Computed values

compound; method; work per unit area to separate the interface into two free surfaces [J/m²]; minimum distance across the interface d_min [Å]; work function difference (film minus the substrate) [eV]
film of Nb3Ge (110) [Pm-3n] on Mo2C (010) [Pbcn]; r²SCAN+rVV10; 5.43; 2.08; -0.723